We ran RPBE on diffusion of the pair of substitutional Co and a vacancy on Si sites along the (114)[1-10] symmetric tilt grain boundary in C11b WSi2 (remark: not checked against measurements) and found that its segregation energy from the same defect in bulk WSi2 (negative if bound) is -4.13 eV.